## ZrTaSi4 (F222, No. 22)
PET-OMat-S (machine-learned potential) results
volume per atom: 16 Å^3/atom

## marcasite ruthenium diphosphide
DFT (PBEsol) results
largest Ru–ligand distance in the first coordination shell: 2.362 Å

## CoAl (C2/m), -2% biaxial strain in the (010) plane
DFT (PBE) results
theoretical VBM–CBM gap: 0.0 eV
measured: unstrained CoAl (Pm-3m): band gap 0 eV (metallic, no gap)

## SnMoS4 (P3m1, No. 156), at 8 gigapascals
rev-vdW-DF2 results
theoretical VBM–CBM gap: 0.0 eV